Computed values

We ran hybrid DFT (HSE06) on an Au_Ta center in ferroelectric lithium metatantalate and found that its nearest-neighbor Au-O distance (charge state +1) is 1.94 Å, its distance of the Au atom from the lattice site, charge +1 is 0.14 Å, its nearest-neighbor Au-O distance (charge state 0) is 1.97 Å, its distance of the Au atom from the lattice site, charge 0 is 0.11 Å, its nearest-neighbor Au-O distance (charge state -1) is 1.97 Å and its distance of the Au atom from the lattice site, charge -1 is 0.09 Å.